Task: estimate the EAM (force field) result for Ti2AuAg in Pmm2, orthorhombic.
Answer: shear modulus (Hill average) 30.00 GPa, Young's modulus (Hill average) 83.16 GPa, Poisson's ratio (Hill average) 0.386, longitudinal speed of sound in a polycrystal 4.161 km/s, transverse speed of sound in a polycrystal 1.792 km/s and elastic Debye temperature 230.8 K

Q: What does PET-OMat-S (machine-learned potential) give for Al4Se3S2 in C2/m, monoclinic?
A: The shear modulus (Hill average) is 33.86 GPa, the Young's modulus (Hill average) is 84.35 GPa, the Poisson's ratio (Hill average) is 0.246, the longitudinal speed of sound in a polycrystal is 5.160 km/s, the transverse speed of sound in a polycrystal is 2.996 km/s and the elastic Debye temperature is 364.6 K.